DFT results

aluminum nitride AlN, Ca_{Al}-Zn_{Al} associate, charge -1, spin 1/2, about Cs symmetry, nucleus: N with 4 Al at 1.86 to 1.91 Å, 2.79 Å from the atom with the most spin, mean of 2 alike | r2SCAN on HSE06 geometries (remark: the sign means little, as η is near 1) | e²Qq/h (¹⁴N) -0.22 MHz
gallium nitride GaN, Li_{Ga}-O_{N} associate, charge 0, spin 1/2, about Cs symmetry, nucleus: N with 4 Ga at 1.95 Å, 3.0 Å from the atom with the most spin | r2SCAN on HSE06 geometries | e²Qq/h (¹⁴N) 0.34 MHz | net unpaired spin inside the atomic Voronoi polyhedron 0.051 electrons